Computed values

According to PBEsol on HSE06 geometries, Ti on Si's site next to interstitial H in beta-Si3N4 in P63/m (charge 0, spin 1/2, about Cs symmetry, nucleus: N with 2 Si at 1.67 Å and 1 Ti at 1.91 Å, 1.91 Å from the atom with the most spin) has an isotropic part of the nitrogen-14 hyperfine tensor of -4.54 MHz, an axial part b of the ¹⁴N hyperfine interaction (A∥ = a_iso + 2b) of 1.13 MHz, a quadrupolar coupling constant C_Q for nitrogen-14 of 1.02 MHz and a net unpaired spin inside the atomic Voronoi polyhedron of 0.025 electrons.